gas-phase protolytic ligand exchange between AlF3 and (CH3)3CNH2 forming Al((CH3)3CNH)F2 and HF
functional: PW6B95-D3(BJ)//ωB97X-D3(BJ)
ΔH_rxn at 298 K: 75.1 kJ/mol

hydrogenated a-SiC containing 42 atom % H (Si40C44H60 supercell), reaction Si-C + HCl → Si-Cl + H-C of one molecule with one Si-C bond, one 1.9 Å bond, chosen for its low-lying saddle point, between the attacked Si (bonded to 4 C) and the leaving C (bonded to 4 Si, at 84°, 104° and 136° to the bond)
functional: r²SCAN+rVV10
remark: not checked against measurements; the glass is a bond-switching model
pre-reaction complex (PRC) formation energy from the free gas molecule and the empty glass host: -0.20 eV